Computed values

orthorhombic Hf3ZnO in Cmcm, orthorhombic / MACE-MPA-0 (machine-learned potential) (remark: without LO-TO splitting) / highest-frequency Γ mode without LO–TO splitting: 333 cm⁻¹
orthorhombic Zn2PN3 in Cmc2_1, orthorhombic, As dopant on a N site (As_N) (next to 1 P), substitution level 1/18 / r2SCAN meta-GGA / energy of substitution: 3.5 eV
orthorhombic Mn2CoB2 in Cmmm, orthorhombic, Ni dopant on a Mn site (Ni_Mn), Ni doping level: 12.5% / DFT (PBEsol) / unit-cell edge length a: 2.912 Å / b: 10.35 Å / lattice parameter c: 2.851 Å / mean dopant–neighbour distance over the 6 closest atoms: 2.120 Å / volume change per atom: -0.209 %
rhombohedral YTaN2 in R-3m, rhombohedral / r2SCAN meta-GGA / average volume per atom: 12 Å^3/atom
orthorhombic Pt2GeBi (010) surface in Pbcm, orthorhombic, d_slab = 7.3 Å / HSE06 hybrid DFT / vacuum work function: 4.5 eV
CdHgZn3Se5 in Imm2, (100) surface, 6.2 Å film / DFT (PBEsol) / E_vac − E_CBM: 4.1 eV
hexagonal Mg3Rh2PdIn3 in P-62m, hexagonal, Cu dopant on a Rh site (Cu_Rh), substitution level 1/6 / r2SCAN meta-GGA / unit-cell edge length a: 7.628 Å / lattice parameter c: 3.166 Å / mean dopant–neighbour distance over the 11 closest atoms: 2.892 Å / volume change per atom: 0.219 %
BaRhPdSb2, (100)-oriented film, ca. 9 Å thick, in the ordered crystal's own setting, outermost Rh sites occupied by Ni / DFT (PBEsol) (remark: doubtful) / density of states within about 0.2 eV of the Fermi energy: 0.612 states/eV per atom
trigonal InMnVF6 in P312, trigonal, neutral F self-interstitial (F_i), 27-atom supercell, elemental reference states / DFT (PBEsol) / formation enthalpy: -2.9 eV
B2 PdAl in Pm-3m, Na substituting for Pd, 1 in 16 / r2SCAN+SOC / energy of substitution: 2.8 eV
Zr2PdSi2 in Immm, neutral Si vacancy, 35-atom cell / DFT (PBEsol) / density of states within about 0.4 eV of the Fermi energy: 0.641 states/eV per atom
MnFe2Ga3 in Cmmm, Ru substituting for Fe, 1 in 12 / r2SCAN meta-GGA / b: 11.38 Å / lattice parameter c: 3.741 Å / mean dopant–neighbour distance over the 12 closest atoms: 2.675 Å / volume change per atom: 0.637 %
Ti7VC4 in R3m, neutral C vacancy (next to 6 Ti), 24-atom cell / DFT (PBEsol) / density of states within about 0.4 eV of the Fermi energy: 0.782 states/eV per atom
tetragonal CdSiP2 (cadmium silicon phosphide) in I-42d, tetragonal, (110) face, d_slab = 10.0 Å / HSE06 hybrid DFT / nearest-neighbor distance averaged over all atoms: 2.298 Å / separation of the film's two opposite outermost atomic planes: 9.068 Å / shortest nearest-neighbor distance: 2.129 Å
orthorhombic GaSF in Pnnm, orthorhombic, 2D sheet, 4L / rVV10 / average electron effective mass: 0.30 m_e
tetragonal Fe2Pd12ZnHg in I4/mmm, tetragonal / PBEsol+DMFT / maximum long-time d-shell magnetic moment in the paramagnetic phase: 2.950 μB / maximum instantaneous local moment of a d shell: 3.061 μB